Simulation summary

Q: What does EAM (force field) give for Ti₂Ni₃Cu (P-3m1, #164) (remark: without LO-TO splitting)?
A: The ω_max(Γ) is 292 cm⁻¹.

Task: estimate the PET-OMat-S (machine-learned potential) result for Ti₂Ga₅ (P4/mbm, #127) (remark: without LO-TO splitting).
Answer: ω_max(Γ) 265 cm⁻¹